Computed values

Crystal & Space group & Functional & Volume per atom [A^3/atom] \\
\hline
In$_2$SiTe$_6$ & C2/c & r2SCAN+rVV10 & 37.4 \\